According to DFT-PBEsol, TiB2 (space group P6/mmm) (AlB2-type structure, in tension along [2-1-10], other stresses relaxed) (remark: past the first instability in r2SCAN) has a true tensile stress at 20% strain of 73.8 GPa, a true tensile stress at 22.5% strain of 76.2 GPa, a true tensile stress at 25% strain of 77.6 GPa, a true tensile stress at 27.5% strain of 78.0 GPa, a true tensile stress at 30% strain of 77.4 GPa and a true tensile stress at 32.5% strain of 76.2 GPa.
According to LAK on r2SCAN geometries, an O atom (bonded to 3 Ga; 3.93 Å from the defect) at interstitial H (charge -1; as a hydroxyl; nearest metals Ga at 2.4 Å, Ga at 2.6 Å, Zn at 2.6 Å, Ga at 2.7 Å and Zn at 2.9 Å) in a-Ga-Zn-O (cation ratio Ga:Zn = 5:1) (remark: such values missed their lab check; a learned potential made the glass; metals trap two of the electrons; includes a lasting rearrangement of the glass) has a C_Q (e²qQ/h) of ¹⁷O of 2.18 MHz.
According to B3LYP-D4/C-PCM, the first transition state in the aqueous cleavage of the Ge-Ge bond of Ge(OH)F2-GeH3 (a cluster model of germanium) by water (3 further explicit waters, in pure water, associative path; at this point: Ge-O forms and H transfer) has a length of the Ge–Ge bond to the leaving group of 2.437 angstrom, an imaginary frequency (absolute value) of 79 1/cm, a Ge-O distance (forming bond) of 2.099 angstrom and an attack angle relative to the bond to the leaving group of 99 degrees.
According to HISS, the chlorine-on-oxygen substitutional defect in amorphous indium-gallium-zinc oxide (In:Ga:Zn molar ratio of 1:3:6) (averaged across sites) (remark: a learned potential made the glass; not checked against measurements; some of the neutral vacancies are shallow in r2SCAN, and may ionise in a larger cell) has a Fermi level, counted upwards from the conduction band minimum, at which the ion takes two electrons and parts into a neutral O vacancy and a distant ion (charge +1) of 0.03 eV.
According to PBEsol on r2SCAN geometries, the Au(Rh) defect in orthorhombic rhodium silicide (space group Pnma) (chemical-potential range limited by precipitation of the pure elements or by vacancies forming spontaneously, without other compounds as competing phases) (remark: not checked against measurements) has a solution energy of Au under Rh-rich conditions, relative to bulk Au of 1.71 eV and a solution energy of Au under Si-rich conditions, relative to bulk Au of -0.06 eV.
At the DFT (LDA) level, rutile-phase TiO2 doped substitutionally with 2 La in place of Ti and interstitially with 2 Li per 8 formula units (most stable of the configurations tested, unstressed P1 structure, axes as in ideal rutile with a ≤ b) (remark: the same calculation in r2SCAN+rVV10 missed its lab check; the rutile cell is partly reconstructed; another form of the cell is lower in this method; undoped rutile TiO2 comes out much too soft) shows a polar soft-mode frequency ω_SM along a of 220 1/cm, a soft-mode frequency along the b axis of 188 1/cm, a soft phonon frequency for polarization along c of 231 1/cm, a soft-mode fraction of the ionic dielectric tensor component ε_ion,aa of 0.11, a proportion of the ionic dielectric response along b arising from the soft phonon of 0.08 and a relative weight of the soft mode in the phonon part of the permittivity (E ∥ c) of 0.08.
At the rev-vdW-DF2 level, the band of the antisymmetric Mo-Cl stretch of Cl bonded to Mo (the lower in wavenumber of 2 such; one mode per cell) at the reacting site before the step O-MoCl4* + AlMe3 → O-MoMeCl3* + AlMe2Cl (earlier: MoCl5 binds at O-H and loses Cl as HCl) on alpha-cristobalite SiO2 (101) surface carrying 4.9 × 10¹⁴ single silanols/cm² (cell area 1.6 nm²) shows an average bond length for the stretching mode of 2.298 angstrom.
At the harmonic transition-state theory on r2SCAN+rVV10//rev-vdW-DF2 level, Si2H6* dissociation to 2 SiH3* on the Si-terminated (112) surface of tetragonal MoSi2 with 19.4 Mo adatoms per nm² (surface cell area 1.24 nm²) (remark: the same calculation in rev-vdW-DF2 missed its lab check on clean surfaces' barriers; the surface itself rearranges; an adsorbed state may be short-lived; the layer rearranges into a lower form than its reference; the path may rise further; only an estimate, as no saddle converged; further bonds break past the saddle) shows a log10 k_b (s⁻¹ per site, unit coverages) at 300 °C of -11.3.